With r2SCAN meta-GGA, we obtain for Hg₂AgBSe₄ in Pmn2₁ a hole effective mass mh* harmonically averaged over directions of 0.186 m0 and a maximum zone-centre vibrational frequency of the computational cell of 558.7 cm⁻¹.

With PBEsol+DMFT, we obtain for Ni₂WTa₃ in Fmm2 a largest paramagnetic-state d-shell local moment at long times of 0.048 Bohr magnetons, a largest instantaneous d-shell magnetic moment of 1.087 Bohr magnetons and a quasiparticle mass enhancement of 1.064.